With DFT-PBEsol, we obtain for CuAsTe in Pnma a ρ of 6.10 g/cm^3, an energy above the convex hull of competing phases of 33 meV/atom and a D(E_F) of 0.20 per eV per atom.
With DFT-r2SCAN, we obtain for Cr3Ge in Pm-3n a ρ of 7.43 g/cm^3, an energy above the convex hull of competing phases of 37 meV/atom, a cohesive energy per atom of 3.56 eV/atom and a D(E_F) of 0.61 per eV per atom. Measurements on Cr3Ge (Pm-3n) find a density of 7.68 g/cm³ (cubic, theoretical).
With DFT-r2SCAN, we obtain for ErPtCu4 in R3m a ρ of 11.56 g/cm^3, an energy above the convex hull of competing phases of 44 meV/atom and a D(E_F) of 0.52 per eV per atom.
With DFT-r2SCAN, we obtain for aluminium phosphate (AlPO4) in P21 a ρ of 2.20 g/cm^3, an energy above the convex hull of competing phases of 10 meV/atom and a cohesive energy per atom of 5.91 eV/atom. Experimentally, AlPO4 (berlinite, P3121) has a density of 2.64 g/cm³ (natural crystal).
Calculations on La3Cu4Si4 in Immm with DFT-r2SCAN yield a ρ of 6.18 g/cm^3, an energy above the convex hull of competing phases of 93 meV/atom, a cohesive energy per atom of 4.75 eV/atom and a D(E_F) of 0.29 per eV per atom.
With DFT-r2SCAN, we obtain for Ca7ZnZr12O32 in Cm a ρ of 4.36 g/cm^3, an energy above the convex hull of competing phases of 86 meV/atom and a cohesive energy per atom of 6.85 eV/atom.
With DFT-r2SCAN, we obtain for ZrTaN3 in Pnma a ρ of 9.72 g/cm^3, an energy above the convex hull of competing phases of 54 meV/atom and a cohesive energy per atom of 7.07 eV/atom.
Calculations on thallium bismuth telluride (TlBiTe2) in R-3m with r²SCAN+rVV10 yield a ρ of 8.00 g/cm^3, an energy above the convex hull of competing phases of -36 meV/atom and a cohesive energy per atom of 2.82 eV/atom. When it is measured, the density is 8.06 g/cm³.
With DFT-r2SCAN, we obtain for Gd2S3-type Y2O3 in Pnma a ρ of 5.86 g/cm^3, an energy above the convex hull of competing phases of 101 meV/atom and a cohesive energy per atom of 7.12 eV/atom. When Y2O3 (Ia-3) is measured, the density is 5.01 g/cm³ (298 K) and the cohesive energy is 7.257 eV per atom (heats of formation).
With DFT-r2SCAN, we obtain for ThFeCo4 in P-6m2 a ρ of 10.04 g/cm^3, an energy above the convex hull of competing phases of 88 meV/atom, a cohesive energy per atom of 4.94 eV/atom and a D(E_F) of 1.39 per eV per atom.
With r²SCAN+rVV10, we obtain for CdAl4Sb4S in R3m a ρ of 4.33 g/cm^3, an energy above the convex hull of competing phases of 17 meV/atom and a cohesive energy per atom of 3.41 eV/atom.
With r²SCAN+rVV10, we obtain for silicon monoselenide (SiSe) in Cmc21 a ρ of 3.64 g/cm^3, an energy above the convex hull of competing phases of 47 meV/atom and a cohesive energy per atom of 4.09 eV/atom.
Calculations on BiZrO4 in P-1 with r²SCAN+D4 yield a ρ of 7.71 g/cm^3 and an energy above the convex hull of competing phases of 45 meV/atom.
Calculations on Sb4As2Se3 in C2/m with r²SCAN+rVV10 yield a ρ of 5.83 g/cm^3, an energy above the convex hull of competing phases of 76 meV/atom, a cohesive energy per atom of 2.91 eV/atom and a D(E_F) of 0.04 per eV per atom.
With DFT-r2SCAN, we obtain for Mn3Pt7 in Cmmm a ρ of 17.02 g/cm^3, an energy above the convex hull of competing phases of 6 meV/atom, a cohesive energy per atom of 5.50 eV/atom and a D(E_F) of 0.60 per eV per atom.
With r²SCAN+rVV10, we obtain for ordered Mg0.2Cd0.8Te in R3m a ρ of 5.37 g/cm^3, an energy above the convex hull of competing phases of 1 meV/atom and a cohesive energy per atom of 2.58 eV/atom.
With DFT-r2SCAN, we obtain for Nd4MgIr in F-43m a ρ of 7.44 g/cm^3, an energy above the convex hull of competing phases of -15 meV/atom and a D(E_F) of 0.73 per eV per atom.
Calculations on CrWO4 in Cmmm with DFT-r2SCAN yield a ρ of 7.92 g/cm^3, an energy above the convex hull of competing phases of 42 meV/atom and a cohesive energy per atom of 6.11 eV/atom.
Calculations on Li2Ba2Se3 in R-3m with r²SCAN+rVV10 yield a ρ of 4.36 g/cm^3, an energy above the convex hull of competing phases of 33 meV/atom and a cohesive energy per atom of 4.20 eV/atom.
With DFT-r2SCAN, we obtain for BaZnAsF in P4/nmm a ρ of 5.75 g/cm^3, an energy above the convex hull of competing phases of -25 meV/atom and a cohesive energy per atom of 3.93 eV/atom.
Calculations on Cu2HgSiTe3Se in Cm with DFT-r2SCAN yield a ρ of 6.39 g/cm^3, an energy above the convex hull of competing phases of 26 meV/atom and a cohesive energy per atom of 2.97 eV/atom.
Calculations on ScFeAl in Amm2 with DFT-r2SCAN yield a ρ of 4.36 g/cm^3, an energy above the convex hull of competing phases of 1 meV/atom, a cohesive energy per atom of 4.46 eV/atom and a D(E_F) of 0.40 per eV per atom.
With DFT-r2SCAN, we obtain for Cd4TeSe2S in I-42m a ρ of 5.43 g/cm^3, an energy above the convex hull of competing phases of 12 meV/atom and a cohesive energy per atom of 2.53 eV/atom.
With DFT-r2SCAN, we obtain for Ru2Rh3 in C2/m a ρ of 12.45 g/cm^3, an energy above the convex hull of competing phases of 44 meV/atom, a cohesive energy per atom of 5.75 eV/atom and a D(E_F) of 1.08 per eV per atom.